{"formula": "cesium potassium magnesium iodide Cs2KMg2I7", "sg": "I4/mmm, tetragonal", "xc": "r²SCAN+rVV10", "Vzz(Cs) [×10²¹ V/m²]": -1.01, "Cs quadrupolar asymmetry parameter ηQ": 0.00, "size of the Cs NMR quadrupolar coupling CQ [MHz]": 0.084, "highest-frequency Cs NQR line [MHz]": 0.018, "Vzz(K) [×10²¹ V/m²]": 0.109, "K quadrupolar asymmetry parameter ηQ": 0.00}
{"formula": "PuFe2GeC", "sg": "Cmcm", "xc": "r2SCAN", "Vzz(Fe) [×10²¹ V/m²]": -4.34, "Fe quadrupolar asymmetry parameter ηQ": 0.64, "Vzz(Ge) [×10²¹ V/m²]": -4.24, "Ge quadrupolar asymmetry parameter ηQ": 0.79, "size of the Ge NMR quadrupolar coupling CQ [MHz]": 20.1, "highest-frequency Ge NQR line [MHz]": 3.18}
{"formula": "Y2RuGa2 intermetallic", "sg": "C2/m, monoclinic", "xc": "r2SCAN", "Vzz(Ru) [×10²¹ V/m²]": -4.50, "Ru quadrupolar asymmetry parameter ηQ": 0.91, "size of the Ru NMR quadrupolar coupling CQ [MHz]": 50.0, "highest-frequency Ru NQR line [MHz]": 13.4}
{"formula": "cesium vanadium sulfide Cs3VS4", "sg": "Pnma, orthorhombic", "xc": "r²SCAN+rVV10", "Vzz(V) [×10²¹ V/m²]": -0.59, "V quadrupolar asymmetry parameter ηQ": 0.55, "size of the V NMR quadrupolar coupling CQ [MHz]": 0.746, "highest-frequency V NQR line [MHz]": 0.155}
{"formula": "Ti2RhPd5 intermetallic", "sg": "Pbam, orthorhombic", "xc": "r2SCAN", "Vzz(Ti) [×10²¹ V/m²]": 0.31, "Ti quadrupolar asymmetry parameter ηQ": 0.80, "size of the Ti NMR quadrupolar coupling CQ [MHz]": 1.83, "highest-frequency Ti NQR line [MHz]": 0.365, "Vzz(Rh) [×10²¹ V/m²]": -6.57, "Rh quadrupolar asymmetry parameter ηQ": 0.16}
{"formula": "Y6NiSe5", "sg": "C2/m", "xc": "r2SCAN", "Vzz(Ni) [×10²¹ V/m²]": -1.66, "Ni quadrupolar asymmetry parameter ηQ": 0.82, "size of the Ni NMR quadrupolar coupling CQ [MHz]": 6.50, "highest-frequency Ni NQR line [MHz]": 3.60}
{"formula": "Y2Ru3Zn intermetallic", "sg": "R-3m, rhombohedral", "xc": "r2SCAN", "Vzz(Zn) [×10²¹ V/m²]": -6.15, "Zn quadrupolar asymmetry parameter ηQ": 0.00, "size of the Zn NMR quadrupolar coupling CQ [MHz]": 18.1, "highest-frequency Zn NQR line [MHz]": 5.44}
{"formula": "sodium calcium iridium chloride Na2CaIrCl8", "sg": "P2/m, monoclinic", "xc": "r²SCAN+rVV10", "Vzz(Na) [×10²¹ V/m²]": 0.63, "Na quadrupolar asymmetry parameter ηQ": 0.44, "size of the Na NMR quadrupolar coupling CQ [MHz]": 1.60, "highest-frequency Na NQR line [MHz]": 0.823, "Vzz(Ca) [×10²¹ V/m²]": -4.95, "Ca quadrupolar asymmetry parameter ηQ": 0.74}
{"formula": "RbLaHg2Br8", "sg": "P-1", "xc": "r²SCAN+rVV10", "Vzz(Rb) [×10²¹ V/m²]": -2.80, "Rb quadrupolar asymmetry parameter ηQ": 0.50, "size of the Rb NMR quadrupolar coupling CQ [MHz]": 9.04, "highest-frequency Rb NQR line [MHz]": 4.71, "Vzz(La) [×10²¹ V/m²]": -6.21, "La quadrupolar asymmetry parameter ηQ": 0.42}
{"formula": "CaIn6Ga2 intermetallic", "sg": "C2/m, monoclinic", "xc": "r2SCAN", "Vzz(Ca) [×10²¹ V/m²]": 1.31, "Ca quadrupolar asymmetry parameter ηQ": 0.10, "size of the Ca NMR quadrupolar coupling CQ [MHz]": 1.30, "highest-frequency Ca NQR line [MHz]": 0.278, "Vzz(Ga) [×10²¹ V/m²]": 4.37, "Ga quadrupolar asymmetry parameter ηQ": 0.04}
{"formula": "CaMg2Cu2Sn2 intermetallic", "sg": "R-3m, rhombohedral", "xc": "r2SCAN", "Vzz(Ca) [×10²¹ V/m²]": -0.06, "Ca quadrupolar asymmetry parameter ηQ": 0.00, "size of the Ca NMR quadrupolar coupling CQ [MHz]": 0.058, "highest-frequency Ca NQR line [MHz]": 0.012, "Vzz(Mg) [×10²¹ V/m²]": 0.50, "Mg quadrupolar asymmetry parameter ηQ": 0.00}
{"formula": "Rb4OI2", "sg": "I4/mmm, tetragonal", "xc": "r²SCAN+rVV10", "Vzz(O) [×10²¹ V/m²]": 0.62, "O quadrupolar asymmetry parameter ηQ": 0.00, "size of the O NMR quadrupolar coupling CQ [MHz]": 0.386, "highest-frequency O NQR line [MHz]": 0.116, "Vzz(I) [×10²¹ V/m²]": -2.58, "I quadrupolar asymmetry parameter ηQ": 0.00}